Calculated properties

According to r²SCAN, GaAlO3 (space group R3c, #161) has a B0 of 244 GPa.